Calculated properties

When the reaction SiF* + H* → HF* + Si* on Mo/Si-terminated tetragonal MoSi2(110) is calculated with rev-vdW-DF2 (remark: a lower path, on which other bonds change too, may exist), the length of the breaking F-Si bond in the transition state is 2.05 Å, the d<sub>TS</sub>(F-H), forming bond is 1.26 Å, the magnitude of the imaginary vibrational wavenumber at the saddle point, slab kept rigid is 1200 cm⁻¹, the q<sub>Bader</sub>(ads) at the TS is -0.15 e and the ZPE correction to the forward barrier is -0.08 eV.